compound	space group	functional	result
Cd1 Ga4 Sb4 Se1	R3m	r2SCAN+rVV10	mean on site force constant (Cd) 80 N/m; mean on site force constant (Ga) 135 N/m; mean on site force constant (Sb) 154 N/m; mean on site force constant (Se) 115 N/m
Ca3 O6 Rh1	R-3	r2SCAN meta-GGA	mean on site force constant (Ca) 138 N/m; mean on site force constant (Rh) 595 N/m; mean on site force constant (O) 172 N/m
B1 H1 O4 Zn2	P21	r2SCAN meta-GGA	mean on site force constant (Zn) 198 N/m; mean on site force constant (H) 263 N/m; mean on site force constant (B) 631 N/m; mean on site force constant (O) 360 N/m
Ba2 Fe1 Lu1 O6	Fm-3m	r2SCAN+U	mean on site force constant (Ba) 116 N/m; mean on site force constant (Lu) 237 N/m; mean on site force constant (Fe) 400 N/m; mean on site force constant (O) 149 N/m
Au3 Sb4 Tm3	I-43d	r2SCAN meta-GGA	mean on site force constant (Tm) 77 N/m; mean on site force constant (Au) 117 N/m; mean on site force constant (Sb) 120 N/m
Cu2 Mg1 S1 Si1 Te3	Cm	r2SCAN+rVV10	mean on site force constant (Cu) 66 N/m; mean on site force constant (Mg) 81 N/m; mean on site force constant (Si) 197 N/m; mean on site force constant (Te) 131 N/m; mean on site force constant (S) 149 N/m
Cu1 Li1 Se4 Tl2	I-4	r2SCAN+rVV10	mean on site force constant (Li) 48 N/m; mean on site force constant (Tl) 108 N/m; mean on site force constant (Cu) 69 N/m; mean on site force constant (Se) 106 N/m
Ba2 Cu2 Se5 Zr1	C2/m	r2SCAN+rVV10	mean on site force constant (Ba) 70 N/m; mean on site force constant (Cu) 67 N/m; mean on site force constant (Zr) 102 N/m; mean on site force constant (Se) 106 N/m
Ge6 La3 N11	P4bm	r2SCAN meta-GGA	mean on site force constant (La) 160 N/m; mean on site force constant (Ge) 458 N/m; mean on site force constant (N) 285 N/m
TiMnCoSi	F-43m	r2SCAN meta-GGA	mean on site force constant (Ti) 251 N/m; mean on site force constant (Mn) 266 N/m; mean on site force constant (Co) 217 N/m; mean on site force constant (Si) 189 N/m
Ca2InRuO6	P21/c	r2SCAN meta-GGA	mean on site force constant (Ca) 122 N/m; mean on site force constant (In) 270 N/m; mean on site force constant (Ru) 548 N/m; mean on site force constant (O) 183 N/m
Zr2N2S	P-3m1	r2SCAN meta-GGA	mean on site force constant (Zr) 285 N/m; mean on site force constant (N) 250 N/m; mean on site force constant (S) 108 N/m
Ba6 N2 Te3	R-3c	r2SCAN+rVV10	mean on site force constant (Ba) 66 N/m; mean on site force constant (N) 71 N/m; mean on site force constant (Te) 53 N/m
Cu1 F6 Ni1	R-3	r2SCAN+U	mean on site force constant (Cu) 373 N/m; mean on site force constant (Ni) 353 N/m; mean on site force constant (F) 136 N/m
Na1 Nd2 O6 Ru1	P21/c	r2SCAN meta-GGA	mean on site force constant (Na) 101 N/m; mean on site force constant (Nd) 193 N/m; mean on site force constant (Ru) 573 N/m; mean on site force constant (O) 180 N/m
palladium diphosphide (PdP2)	C2/c	r2SCAN meta-GGA	mean on site force constant (Pd) 198 N/m; mean on site force constant (P) 235 N/m